| formula | system | functional | remark | result |
|---|---|---|---|---|
| the reactant complex of the gas-phase oxidative addition Rh(CH2CHCH2)(CO) + HCl → RhH(CH2CHCH2)Cl(CO) | singlet | ωB97X-D3(BJ) | - | entropy at 298 K and 1 bar relative to the separated reactants -129.2 J/(mol K); total Hirshfeld charge on the first reactant's atoms -0.17 e |
| gaseous MoF3Cl3 | name: trichlorotrifluoromolybdenum | ωB97M-V without VV10//ωB97X-D3(BJ) | not checked against measurements | mean static electronic polarizability 14.9 Å³ |
| B- and P-doped silica glass with B:P:Si = 3:2:14 (simulated as Si28B6P4O75) | one Kr atom, at one cell's limiting aperture, a ring window of 5 Si, 2 B and 7 O atoms, centered 2.01 Å from the closest atom of the undeformed glass, nearest contact Kr–O 2.63 Å | r²SCAN+rVV10 | the glass is a bond-switching model; bonds of the glass change; counted from a lower form of the glass | length of the hop over the barrier 4.2 Å; largest net move of an atom of the glass in the hop over the barrier 0.6 Å; barrier of that single hop from its shallower side (at coarser settings) 1.17 eV; barrier of that single hop from its deeper side (at coarser settings) 1.80 eV |
| perovskite SrTiO3 with 1 Zr for Ti in 4 formula units | (110) film at -2% biaxial strain, space group P1, pseudocubic axes a ≤ b | DFT (PBEsol) | not checked against measurements; for one orientation of the dopants | lattice constant a 3.929 Å; lattice constant b 3.948 Å; lattice constant c 3.868 Å; volume per formula unit 59.97 Å³; mean bond angle at the anions that join octahedra 164.0 degrees; largest deviation of a cell angle from 90° 2.0 degrees |
| the second transition state in the aqueous cleavage of the Si-O bond of Si(OH)3-OSiH3 (a cluster model of SiO2) by F⁻ with NH4⁺ | 3 further explicit waters, etchant at 1 mol/L, its parts already together, associative path; at this point: Si-O breaks | B3LYP-D4/C-PCM | - | Si-O distance (bond to the leaving group) 2.348 Å; magnitude of the imaginary frequency 129 cm-1 |
| 180° domain wall on the (10-10) plane in wurtzite Al0.667Mg0.167Ti0.167N | IDB* boundary (zigzag), random-alloy model with 216 sites, one configuration only | r²SCAN+rVV10 | not checked against measurements | wall energy 193 mJ/m²; mean barrier for the wall to move one step, held flat 375 mJ/m² |
| bare Si(100) slab with p(2×2) dimer buckling | S atom (bonded to H and C, and to Si of the surface) of intact adsorbed MeSH, 0.85 nm⁻² coverage | HSE06 ΔSCF on r²SCAN+rVV10 geometries | not checked against measurements; at best metastable, as a reacted form is lower | core-level S 2p3/2 binding-energy shift (relative to S bonded to H and C in gaseous MeSH) 0.02 eV |
| famatinite Cu3SbS4 | r2SCAN-optimized geometry | LAK + Boltzmann transport with a constant mean free path | the same calculation in r2SCAN missed its lab check; its Fermi surface is small, so slight doping could change this greatly; it has a gap, or nearly one, in some functional, so may be no metal; the mean Hall coefficient's sign depends on the scattering that is assumed | ordinary weak-field Hall coefficient at 295 K (negative if electron-like) (field along a) 25.5 ×10⁻¹⁰ m³/C; ordinary weak-field Hall coefficient at 295 K (negative if electron-like) (field along c) -46.9 ×10⁻¹⁰ m³/C; ordinary weak-field Hall coefficient at 295 K (negative if electron-like) (averaged over directions) 1.39 ×10⁻¹⁰ m³/C |
| gaseous AlH2(OSiH3) | name: dihydrido(siloxo)aluminium | ωB97M-V//ωB97X-D3(BJ) | - | H 1s share of the orbital emptied by vertical ionization 55 %; O 2p share of the orbital emptied by vertical ionization 34 %; Al 3p share of the orbital emptied by vertical ionization 6 %; root-mean-square radius of the orbital emptied by vertical ionization 2.3 Å |
| calcium- and hafnium-codoped wurtzite AlN, with 8.33% and 8.33% of cation sites occupied, respectively | (0001) epitaxial film, -2% biaxial strain, alloy modeled by one Al40Ca4Hf4N48 SQS | r²SCAN+rVV10 | - | density 4.157 g/cm³; effective polar phonon frequency (perpendicular to c) 641 cm-1; effective polar phonon frequency (along c) 567 cm-1 |
| reaction Mo((CH3)3CN)2(N(CH3)2)2* → Mo(CH3C(CH2)(CH3)N)((CH3)3CN)(N(CH3)2)2* + H* on Mo(321) precovered with 5.4 Al per nm² | surface cell area 1.67 nm² | harmonic transition-state theory on rev-vdW-DF2 | this method missed its lab check on clean surfaces' barriers; may be too fast, as any rise to the separated fragments isn't counted | log10 of the forward rate constant in s⁻¹ (200 °C) 8.6; log10 of the forward rate constant in s⁻¹ (300 °C) 9.6; log10 of the forward rate constant in s⁻¹ (400 °C) 10.4; log10 of the reaction probability per collision from the gas (300 °C) 0.0 |
| the reaction SiH* → H* + Si* on Si-terminated tetragonal MoSi2(112) | - | harmonic transition-state theory on RPBE//rev-vdW-DF2 | the surface itself rearranges; the saddle is mainly another motion than the bond's breaking | log10 of the forward rate constant in s⁻¹ (200 °C) 8.8; log10 of the forward rate constant in s⁻¹ (300 °C) 9.6; log10 of the forward rate constant in s⁻¹ (400 °C) 10.1 |